Calculations on monoclinic Cu₂ZnGeTe₃S in Cm, #8 with r²SCAN yield an average distance from Te to its 4 nearest neighbors of 2.606 Å and an average distance from S to its 4 nearest neighbors of 2.314 Å.